{"compound": "V2B3", "space_group": "Cmcm", "method": "RPBE", "remark": "not checked against measurements", "electron-phonon coupling constant λ": 0.284, "transport electron-phonon coupling constant λ_tr (along a)": 0.294, "transport electron-phonon coupling constant λ_tr (along b)": 0.296, "transport electron-phonon coupling constant λ_tr (along c)": 0.300, "logarithmic average phonon energy ω_log [meV]": 40.6}
{"compound": "InRhCa", "space_group": "Pnma, #62", "system": "relaxed using the r2SCAN functional, b the shortest axis and c the longest", "method": "GGA-PBEsol", "ballistic conductance per area (across the (111) plane) [×10¹⁵ S/m²]": 0.522}
{"compound": "WS₂/Al₂Se₃ heterobilayer with polar α-In₂Se₃-type Al₂Se₃", "system": "2×2 on √3×√3 cells, rotated by 30°, the polar layer strained to fit, as the polar layer's dipole switches from away from WS2 to toward it", "method": "r2SCAN+rVV10", "remark": "not checked against measurements", "change in energy [meV/Å²]": 0.36, "change in the electrostatic potential step (vacuum above minus below) [V]": 3.975, "change in the valence band offset (WS2's edge minus the polar layer's) [eV]": -1.878, "change in the conduction band offset (WS2's edge minus the polar layer's) [eV]": -1.971, "change in the mean electrostatic potential at WS2's atoms relative to the polar layer's [V]": 1.972}
{"compound": "splitting of the silicon model compound Si(SiH₃)F₂-SiH₃ at the Si-Si bond by H₃PO₄ in water", "system": "3 additional explicit water molecules, 1 M etchant, associative mechanism", "method": "ωB97M-V/SMD//B3LYP-D4", "remark": "this method missed its lab check; in ωB97M-V/SMD it lies below a neighboring minimum, so is no barrier from that side; the vibrations don't confirm a saddle", "Gibbs energy of the first transition state relative to the separated reactants (Si-O forms, 25 °C) [kJ/mol]": 16.5}
{"compound": "(CH3)3CNH2 adsorbed on Cu(111)", "method": "detailed balance with unit sticking on optB88-vdW//rev-vdW-DF2", "remark": "the same calculation in rev-vdW-DF2 missed its lab check on binding energies", "log10 of the desorption rate constant in s⁻¹ (200 °C)": 7.2, "log10 of the desorption rate constant in s⁻¹ (300 °C)": 8.8, "log10 of the desorption rate constant in s⁻¹ (400 °C)": 10.0}
{"compound": "amorphous Si₃₆F₈O₆₈ representing fluorosilicate glass (SiOF) with 7 at.% F", "system": "reaction Si-F + HF → Si-F + HF of one molecule with one Si-F bond, at one 1.59 Å bond picked as typical, with the attacked Si bonded to 1 F and 3 O, and the leaving F to 1 Si, before the molecule comes", "method": "r2SCAN+rVV10", "remark": "the glass is a bond-switching model", "Bader charge of the attacked Si [e]": 3.28, "Bader charge of the leaving F [e]": -0.85}
{"compound": "IrTaTe₄", "space_group": "Pmn2₁, #31", "system": "r2SCAN-optimized geometry with lattice parameters a < b < c", "method": "r2SCAN + spin-orbit coupling + Boltzmann transport with a constant relaxation time", "remark": "the same calculation in r2SCAN missed its lab check on Hall coefficients for a constant mean free path; without dispersion, so weakly bound layers or chains may lie too far apart; its Fermi surface is small, so slight doping could change this greatly; a component's sign depends on the scattering that is assumed; so anisotropic that a polycrystal's value can lie far from the mean; numerically unsure, as it hardly conducts in one direction", "ordinary weak-field Hall coefficient at 295 K (negative if electron-like) (field along a) [×10⁻¹⁰ m³/C]": 758, "ordinary weak-field Hall coefficient at 295 K (negative if electron-like) (field along b) [×10⁻¹⁰ m³/C]": 168, "ordinary weak-field Hall coefficient at 295 K (negative if electron-like) (field along c) [×10⁻¹⁰ m³/C]": -67.7, "ordinary weak-field Hall coefficient at 295 K (negative if electron-like) (averaged over directions) [×10⁻¹⁰ m³/C]": 286}
{"compound": "wurtzite GaN with Sr on 4.17% of the cation sites and Sn on 4.17% of the cation sites", "system": "stress-free, one quasi-random Ga44Sr2Sn2N48 cell", "method": "HSE", "remark": "the same calculation in r2SCAN+rVV10 missed its lab check", "optical permittivity perpendicular to c": 5.24, "optical permittivity along c": 5.37}
{"compound": "Al₇GaN₈", "space_group": "Cm, #8", "system": "Si-on-N substitution (SiN), ordered alloy, 2a site coordinated by 3 Al and 1 Ga at an average distance of 1.91 Å", "method": "r²SCAN", "remark": "this charge state isn't settled; may be far off, from a poor partition", "Bader charge of the Si atom (defect charge +5) [e]": 1.73, "Bader charge of the Si atom (defect charge +2) [e]": -0.93, "Bader charge of the Si atom (defect charge +1) [e]": -1.40, "Bader charge of the Si atom (defect charge -1) [e]": -2.09}
{"compound": "bare monoclinic HfO2(-111)", "system": "surface Hf atom (bonded to 5 O, and to F of the adsorbate; 1.1 Å below the adsorbate-free surface's top heavy atom) beside reacted F2 (split into 2 × F (on Hf)), coverage 0.76 per nm²", "method": "r2SCAN on r2SCAN+rVV10 geometries", "remark": "other products may be lower", "Bader charge of Hf (ground state) [e]": 2.66, "Bader charge of Hf (with the core hole, counting its charge) [e]": 2.81}
{"compound": "β-Ga₂O₃(010) prehydroxylated to 5.8 terminal and 5.8 bridging OH per nm² and then modified by exchanging 11.6 OH per nm² for Cl", "system": "reaction OH(surface) + HCl(g) → Cl(surface) + H2O(g), 1.37 nm² surface cell", "method": "HSE06//r2SCAN+rVV10", "remark": "not checked against measurements; a rebuilt layer, which a real surface needn't reach", "mean reaction energy (from zero up to this coverage) [eV]": -0.03, "mean reaction energy (from 8.7 per nm² up to this coverage) [eV]": 0.36}
{"compound": "oxygen interstitial (O_i) in amorphous In₂O₃", "system": "at a site where it rests at charge 0 as a peroxide ion, with O bonded to In at 2.13 Å, and O bonded to In at 2.11 Å, In at 2.17 Å, Fermi level at the conduction band minimum, against ½O2", "method": "DD-PBE0", "remark": "a learned potential made the glass; not checked against measurements, and a related check on crystals missed; a single hole may be bound too weakly; one site in one model; includes a lasting rearrangement of the glass", "formation energy (charge -1) [eV]": 0.47}
{"compound": "wurtzite AlN with B on 16.7% of the cation sites, with the dopants filling whole columns along c", "system": "stress-free, Al40B8N48 cell, single domain", "method": "r2SCAN+rVV10", "clamped-ion piezoelectric constant e33 [C/m²]": -0.43, "internal-strain part of the piezoelectric constant e33 [C/m²]": 1.85, "clamped-ion elastic constant C33 [GPa]": 509}
{"compound": "2×1-reconstructed Si(100) with both atoms of each dimer terminated by one Cl apiece", "system": "reaction B2H6 → B2H5* + H* (opening one of the surface's Si-Si bonds), 10 Pa gas pressure, 1.18 nm² cell", "method": "transition-state theory on optB88-vdW//r2SCAN+rVV10", "remark": "r2SCAN+rVV10 missed its lab check on sticking probabilities; the product can fall back, so it assumes a further step that takes 1 s; with estimated vibrations", "log10 of the net rate per site in s⁻¹, ignoring competing reactions (150 °C)": -25.3, "log10 of the net rate per site in s⁻¹, ignoring competing reactions (250 °C)": -20.3, "log10 of the net rate per site in s⁻¹, ignoring competing reactions (350 °C)": -18.0, "log10 of the net rate per site in s⁻¹, ignoring competing reactions (450 °C)": -17.1}
{"compound": "amorphous SiO₂ with 4.1 OH/nm²", "system": "reaction O-H* + HfCp(OMe)3 → O-Hf(C5H5)(OMe)2* + MeOH (HfCp(OMe)3 = (cyclopentadienyl)trimethoxohafnium) at a full inhibitor layer of (dimethylamino)trimethylsilane (bound by SiMe3(NMe2) + H* → SiC3H9* + C2H7N; 2.8 per nm²), 10 Pa gas pressure, 1.45 nm² cell", "method": "transition-state theory on optB88-vdW//r2SCAN+rVV10", "remark": "not checked against measurements; one patch of a glass that a learned potential made; the slab has a lower form; with estimated vibrations", "log10 of the net rate per site in s⁻¹, ignoring competing reactions (150 °C)": -13.2, "log10 of the net rate per site in s⁻¹, ignoring competing reactions (250 °C)": -12.1, "log10 of the net rate per site in s⁻¹, ignoring competing reactions (350 °C)": -11.3}
{"compound": "amorphous Al2O3 on amorphous In3GaZn2O8", "system": "O atom (bonded to 2 Al at 1.79 to 1.80 Å, 1 Zn at 2.02 Å and 1 In at 2.41 Å; 3.2 Å from the defect's centre; 0.7 Å into the amorphous In3GaZn2O8 from the interface) at an O vacancy with added NH (charge +3; spin moment 1 μB; 1.0 Å into the amorphous In3GaZn2O8 from the interface) in a stack", "method": "r2SCAN ΔSCF on HSE06 geometries", "remark": "atoms' shifts narrowly missed their lab check; one small model of the interface; the mean of any spin-split line; includes a wider rearrangement of the stack; atoms move off their sites", "core-level O 1s binding-energy shift (relative to the mean line inside the amorphous In3GaZn2O8 without the defect) [eV]": 1.89}